DFT results

compound & symmetry & case & theory & remark & result & measured \\
\hline
matlockite-type BaFCl & P4/nmm & (100) surface, 6.6 Å film & HSE06@PBE & - & theoretical smallest direct gap 5.985 eV & - \\
HfO$_4$Zr & Pc, monoclinic & (010) face, 5.0 Å slab & DFT (PBEsol) & - & surface energy 1.71 J/m² & - \\
AuIn & P4/mmm, tetragonal & (110) face, 15.6 Å slab & DFT (PBEsol) & doubtful & density of states within about 0.2 eV of the Fermi level 0.306 states/eV per atom & - \\
AsCuSiZr & P4/nmm, tetragonal & neutral vacant Si site (Vac$_\text{Si}$), 32-atom host supercell & DFT (PBEsol) & - & density of states within about 0.4 eV of the Fermi level 0.221 states/eV per atom & - \\
fcc Al & - & (001) face, 16.1 Å slab & DFT (PBE) & - & mean distance to the nearest neighbour 2.850 Å; distance between the film's outermost nuclei 14.13 Å; shortest distance between two atoms 2.845 Å & - \\
GeN$_4$Si$_2$ & Imma, orthorhombic & neutral F in an interstitial position (F$_\text{i}$), 28 atoms per supercell, pure elements as reference & DFT (PBEsol) & - & formation energy 1.95 eV & - \\
Co3InSnS2 & R-3m & Bi substituting for Sn, 1 in 4 & DFT (PBE) & - & substitution energy 0.79 eV & - \\
HInO$_2$ & Pmn2$_1$, orthorhombic & (100) face, 4.9 Å slab & AM05 & doubtful: it includes the strain energy of another functional's geometry & surface energy 1.37 J/m² & - \\
As$_2$HfNi$_4$ & P4$_2$/mnm, tetragonal & (001) face, 7.5 Å slab & DFT (PBE) & - & density of states within about 0.2 eV of the Fermi level 0.837 states/eV per atom & - \\
AlGaO$_3$ & R32, rhombohedral & - & r2SCAN+D4 & - & mean electron effective mass 0.34 electron masses & - \\
MoO$_6$W & P4cc, tetragonal & - & hybrid DFT (HSE06) & - & theoretical widest gap near the Fermi level 1.794 eV; theoretical gap between filled and empty levels 1.794 eV & - \\
AlB2-type B$_2$Cr & - & - & DFT (PBEsol) & - & lattice constant a 2.952 Å; lattice constant c 2.949 Å; density 5.492 g/cm³; mean distance to the nearest neighbour 1.887 Å; mean distance from Cr to its 12 nearest neighbours 2.254 Å & a = 2.974, c = 3.071 Å (ceramic, 298 K, X-ray powder diffraction), density = 5.15 g/cm³ \\
Al$_5$Cu$_3$Ir & Imm2, orthorhombic & - & DFT (PBEsol) & - & formation energy -0.21 eV per atom & - \\
NiTi2 & - & (111) film, about 10 Å thick, with Ta for the outermost Ti & DFT (PBE) & - & density of states within about 0.2 eV of the Fermi level 1.634 states/eV per atom; spin polarisation near the Fermi level 9.31 %; largest spin moment on one atom 0.349 μB & - \\
Mo$_3$S$_6$Se$_2$Ta & Pm, monoclinic & Br substitutional on S (Br$_\text{S}$) (site 2 of 6), site fraction 1/12 & r2SCAN+D3(BJ) & - & substitution energy 0.00 eV & - \\
LiH & Fm-3m & (001) surface, 22.1 Å film & PBEsol+D3(BJ) & doubtful: it includes the strain energy of another functional's geometry & surface energy 0.80 J/m² & - \\
AsIr$_2$S$_2$Sb & P2$_1$, monoclinic & (001) face, 17.7 Å slab & DFT (PBE) & - & electron affinity 4.49 eV & - \\
SSeZr & P6$_3$mc, hexagonal & - & DFT (r2SCAN) & doubtful: it includes the strain energy of another functional's geometry & formation energy -1.50 eV per atom & - \\
2H-SSeW & - & sheet, 1-layer & GLLB-SC & - & hole mass (harmonic mean over directions) 0.462 m_e & - \\
Ba$_2$F$_3$H & R3m, rhombohedral & Se substitutional on F (Se$_\text{F}$) (site 3 of 3), site fraction 1/12 & PBEsol+D3(BJ) & - & theoretical widest gap near the Fermi level 3.401 eV; theoretical gap between filled and empty levels 0.000 eV & - \\
GaIn3PAs3 & Amm2 & neutral As vacancy (next to 2 Ga and 2 In), 32-atom cell, from the pure elements & DFT (PBE) & - & formation energy 2.65 eV & - \\
Mg4AsBr5 & P-62m & - & DFT (LDA) & - & formation energy -1.39 eV per atom & - \\
GaInN$_2$ & P-4m2, tetragonal & - & PET-MAD-S 1.6 (machine-learned potential) & - & bulk modulus 160 GPa & - \\
PtSeTe & P3m1, trigonal & neutral Se antisite on the Pt site (Se$_\text{Pt}$), 27-atom host supercell & DFT (PBE) & - & density of states within about 0.4 eV of the Fermi level 0.325 states/eV per atom & - \\
PbSe$_5$Sn$_4$ & I4/mmm, tetragonal & (110) face, 6.0 Å slab & PET-OMat-S (machine-learned potential) & - & surface energy 0.06 J/m² & - \\
MgN$_2$Si & R3m, rhombohedral & C substitutional on N (C$_\text{N}$) (4-fold site), with 12.5% carbon & DFT (PBEsol) & - & net spin moment of the cell 1 μB; largest spin moment on one atom 0.346 μB & - \\
GeO$_4$Ru & Cmmm, orthorhombic & - & SevenNet-l3i5 (machine-learned potential) & - & shear modulus (Hill average) 85.31 GPa; Young's modulus (Hill average) 227.2 GPa; Poisson's ratio (Hill average) 0.331; longitudinal speed of sound in a polycrystal 7.305 km/s; transverse speed of sound in a polycrystal 3.669 km/s; elastic Debye temperature 561.6 K & - \\
SnGe7 & R3m & Ga substituting for Ge (site 6 of 7), 1 in 28 & DFT (r2SCAN) & - & substitution energy -0.09 eV & - \\
Sc2InAl2N5 & C2/m & Si substituting for N (next to 1 Al, 2 In and 3 Sc), 1 in 15 & DFT (PBEsol) & doubtful: the moment doesn't fit the electron count, so bands are partly filled on this k-mesh & net spin moment of the cell 0.552 μB; largest spin moment on one atom 0.099 μB & - \\
BFe$_2$ & I4/mcm, tetragonal & (101) face, 6.4 Å slab & DFT (PBEsol) & - & density of states within about 0.2 eV of the Fermi level 0.836 states/eV per atom; spin polarisation near the Fermi level -34.75 %; largest spin moment on one atom 2.353 μB & - \\
GeSi$_2$ & P-3m1, trigonal & Ga substitutional on Ge (Ga$_\text{Ge}$), site fraction 1/8 & DFT (PBE) & - & lattice constant a 3.935 Å; lattice constant c 9.664 Å; mean distance from the doped site to its 4 nearest neighbours 2.438 Å; change in volume per atom 0.243 % & - \\
MnO$_4$Ru & Cmmm, orthorhombic & - & DFT (PBE) & doubtful & volume 10.1 Å³ per atom & - \\